Computed values

| Compound | Symmetry | Functional | Remark | Calculated band gap [eV] |
|---|---|---|---|---|
| TaSiO$_4$ | #12 | DFT (r2SCAN) | - | 3.60 |
| Na$_5$Nd$_3$Bi$_2$O$_{10}$ | #2 | hybrid DFT (HSE06) | 4f levels left out | 3.65 |
| Nb$_5$CrC$_5$ | #8 | DFT (r2SCAN) | - | 0.00 |
| AsTeF | Cmc21 | r2SCAN+rVV10 | - | 0.39 |